Simulation summary

## ordered ReS1.5Te0.5 [P-1], substitutional I impurity at the S site (site 2 of 3), 1 in every 18 substituted
r2SCAN+rVV10 results
total magnetization of the cell: 1 μB
maximum site-projected spin moment: 0.467 μB

## GaSi3C3N [Pm], neutral Ga vacancy, 32-atom supercell
TM results
total magnetization of the cell: 2.921 μB
maximum site-projected spin moment: 0.374 μB